{"formula": "Hf₄GaSnN₂", "sg": "P6̄m2, No. 187", "case": "(112̄0) surface plane, 6.4 Å film", "xc": "r2SCAN meta-GGA", "surface energy [J/m2]": 1.7}
{"formula": "Sr2AgGa", "sg": "Amm2", "case": "(010) surface, 4.5 Å film", "xc": "MACE-MPA-0 (machine-learned potential)", "surface energy [J/m2]": 0.5}
{"formula": "Mg5Zn", "sg": "P-6m2", "case": "(11-20) surface, 7.8 Å film", "xc": "r²SCAN+D3(BJ)", "remark": "doubtful: it includes the strain energy of another functional's geometry", "surface energy [J/m2]": 0.9}
{"formula": "ScZr₂Ni₂", "sg": "P4/mbm, No. 127", "case": "(1 0 0) surface plane, 10.9 Å film", "xc": "MS0", "remark": "doubtful: it includes the strain energy of another functional's geometry", "surface energy [J/m2]": 1.7}
{"formula": "Pd8ZnIn2", "sg": "C2/m", "case": "(110) surface, 11.7 Å film", "xc": "HSE06 hybrid DFT", "remark": "doubtful: it includes the strain energy of another functional's geometry", "surface energy [J/m2]": 1.4}
{"formula": "ZrCuGe", "sg": "Pnma, No. 62", "case": "(0 0 1) surface plane, 11.0 Å film", "xc": "PET-OMat-S (machine-learned potential)", "surface energy [J/m2]": 1.8}
{"formula": "CuAl₄", "sg": "R3̄m, No. 166", "case": "(101̄1) surface plane, 9.7 Å film", "xc": "EAM (force field)", "surface energy [J/m2]": 1.1}
{"formula": "CuBSSe", "sg": "Cc, No. 9", "case": "(0 1 0) surface plane, 7.2 Å film", "xc": "BEEF-vdW", "remark": "doubtful: it includes the strain energy of another functional's geometry", "surface energy [J/m2]": 0.3}
{"formula": "Ca2CdAsBi", "sg": "Cmc21", "case": "(010) surface, 8.1 Å film", "xc": "DFT (PBEsol)", "surface energy [J/m2]": 0.7}
{"formula": "Ca₂PdCuAl₄", "sg": "Amm2, No. 38", "case": "(0 1 0) surface plane, 4.2 Å film", "xc": "r²SCAN+SOC", "remark": "doubtful: it includes the strain energy of another functional's geometry", "surface energy [J/m2]": 1.2}
{"formula": "TiRu4Ge3", "sg": "I4/mmm", "case": "(100) surface, 4.2 Å film", "xc": "r²SCAN+SOC", "remark": "doubtful: it includes the strain energy of another functional's geometry", "surface energy [J/m2]": 1.7}
{"formula": "ScPtGe", "sg": "Pnma", "case": "(001) surface, 3.7 Å film", "xc": "WC", "remark": "doubtful: it includes the strain energy of another functional's geometry", "surface energy [J/m2]": 1.7}